First-principles data

DFT-PBE gives an isolated sheet of SnPtSeS3 an ionization energy of 5.7 eV.